Computed values

At the RPBE//rev-vdW-DF2 level, the reaction Mo(CH2CHCH2)Cp(CO)2* → Mo(cyclo[CCHCHCHCH])(CH2CHCH2)(CO)2* + H* on Mo(110) precovered with 2.9 CH2CHCH2 per nm² (1.75 nm² cell) (remark: the layer rearranges into a higher form than its reference, and a lower one may exist; an adsorbed state may be short-lived; the search may have missed a lower arrangement of the layer; the reactant is unbound in this method, so this means little) shows an activation barrier relative to the adsorbed reactant of 1.24 eV. According to PBEsol on HSE06 geometries, Sn_Si-V_Si in diamond cubic silicon (space group Fd-3m) (charge 0, spin 1, about D3d symmetry, nucleus: Sn with 6 Si at 2.86 Å, part of the defect, 2.86 Å from the atom with the most spin) (remark: the ground state is unsure) has a Voronoi spin population of the atom of 0.028 electrons.